Calculated properties

According to PBEsol, GaN:Zn (layered hexagonal, planarity enforced, Zn = 12.5% of cations, compensating V_N = 4.17% of N sites) (cell and ions relaxed to zero stress, single Ga₄₂Zn₆N₄₆ SQS cell) (remark: not checked against measurements) has a unit-cell parameter a of 3.336 angstrom and a c-axis lattice parameter of 4.666 angstrom.

According to harmonic transition-state theory on rev-vdW-DF2, the reaction Cu(Me-amd)* + O* → Cu* + CH3NC(CH3)(O)NCH3* on Cu(111) (Me-amd: N,N'-dimethylacetamidinate) (remark: this method missed its lab check on barriers; no saddle was found on the path) has a log₁₀(k1/s⁻¹), forward step, per site with θ = 1 for each adsorbed reactant, T = 200 °C of -2.9, a log₁₀(k1/s⁻¹), forward step, per site with θ = 1 for each adsorbed reactant, T = 300 °C of -0.2, a log₁₀(k1/s⁻¹), forward step, per site with θ = 1 for each adsorbed reactant, T = 400 °C of 1.8 and a log10 of the backward rate constant in site⁻¹ s⁻¹ at 300 °C and unit coverages of 11.4.

At the r²SCAN level, InP (F-43m) with Te on 3.7% of the P sites (7.3×10²⁰ cm⁻³) (periodic array of neutral dopants, at the undoped r2SCAN+rVV10 lattice) (remark: not checked against measurements; rough, as the carriers share unlike valleys) shows a mean stress-free linear lattice strain of 0.618 %, a lattice strain Δa/a0 normalised by the number of dopant atoms per unit volume of 8.51 Å³ and a calculated change in Eg due only to the lattice strain from the dopants of -0.108 eV.

At the r²SCAN+rVV10 level, the reaction Be (adatom) + Al (top layer) → Be (top layer) + Al (adatom) (an adatom's exchange into the top layer) on clean AlN(10-10) surface (in-plane supercell area 1.23 nm²) (remark: not checked against measurements) shows a reaction barrier of 1.18 eV and a reverse activation energy of 1.70 eV.